Simulation summary

Na3AuO (#221) was studied in WC, where its reciprocal of the direction-averaged inverse hole effective mass equals 0.583 m₀, its shear modulus (VRH average) equals 26.47 GPa, its isotropic Young's modulus in the Voigt–Reuss–Hill (VRH) scheme equals 65.90 GPa, its C11 equals 84.05 GPa and its C12 equals 22.60 GPa.
Sc2YAlN4 (#99) was studied in r²SCAN, where its reciprocal of the direction-averaged inverse hole effective mass equals 0.441 m₀.
K2AgI2Br (#71) was studied in TASK, where its reciprocal of the direction-averaged inverse hole effective mass equals 1.173 m₀.
Mg2AlTaO6 (#225) was studied in LDA (remark: doubtful), where its reciprocal of the direction-averaged inverse hole effective mass equals 1.395 m₀.
AcLuSe3 (Cmcm) was studied in GGA-PBEsol, where its reciprocal of the direction-averaged inverse hole effective mass equals 0.384 m₀, its shear modulus (VRH average) equals 33.16 GPa, its isotropic Young's modulus in the Voigt–Reuss–Hill (VRH) scheme equals 85.18 GPa, its isotropic Poisson ratio (VRH) equals 0.284 and its longitudinal wave speed cL in a polycrystal equals 3.738 km/s.
CsTlHfF6 (#149) was studied in GGA-PBEsol (remark: doubtful), where its reciprocal of the direction-averaged inverse hole effective mass equals 5.211 m₀.
CuSn2GaO4 (#12) was studied in r²SCAN, where its reciprocal of the direction-averaged inverse hole effective mass equals 1.054 m₀.
Within GGA-PBEsol, CsKLi2Se2 (#99) is found to have a reciprocal of the direction-averaged inverse hole effective mass of 0.872 m₀, a shear modulus (VRH average) of 11.77 GPa, an isotropic Young's modulus in the Voigt–Reuss–Hill (VRH) scheme of 29.44 GPa, a C11 of 45.57 GPa and a C12 of 8.38 GPa.
Within WC, CsRbH2Br4 (#97) (remark: doubtful) is found to have a reciprocal of the direction-averaged inverse hole effective mass of 1.157 m₀.
Within r²SCAN, In4AlP4As (#44) is found to have a reciprocal of the direction-averaged inverse hole effective mass of 0.200 m₀.
Within r²SCAN, Be3Zn3Se5Te (#156) is found to have a reciprocal of the direction-averaged inverse hole effective mass of 0.332 m₀.
Within r²SCAN, La4Se3S3 (#26) is found to have a reciprocal of the direction-averaged inverse hole effective mass of 0.690 m₀, a max. Γ phonon freq. (computed cell) of 278.8 cm⁻¹ and a mixing energy relative to La2S3 and La2Se3 in the Pnma structure of 11.71 meV atom⁻¹.
Within TASK, KB2SbO6 (#148) (remark: doubtful) is found to have a reciprocal of the direction-averaged inverse hole effective mass of 3.289 m₀.
Within r²SCAN, Lu2Sc2S4BrCl3 (Fmm2) (remark: doubtful) is found to have a reciprocal of the direction-averaged inverse hole effective mass of 0.681 m₀.
BeZn2SeTe2 (#156) was studied in GLLB-SC, where its reciprocal of the direction-averaged inverse hole effective mass equals 0.272 m₀.
GaBP2 (#160) was studied in mBJ, where its reciprocal of the direction-averaged inverse hole effective mass equals 0.313 m₀.